First-principles data

HfZrTi$_{3}$MoN$_{6}$ (space group #8); PBEsol+SOC (remark: doubtful: it includes the strain energy of another functional's geometry); alloy formation enthalpy from the Cm parent compounds Hf$_{2}$Ti$_{3}$MoN$_{6}$ and Zr$_{2}$Ti$_{3}$MoN$_{6}$ -0.473 meV atom⁻¹